r2SCAN predicts that Ca2 Sn1 Zn1 (space group Amm2) has a density of states at the Fermi energy including spin-orbit interaction of 0.50 per eV per atom.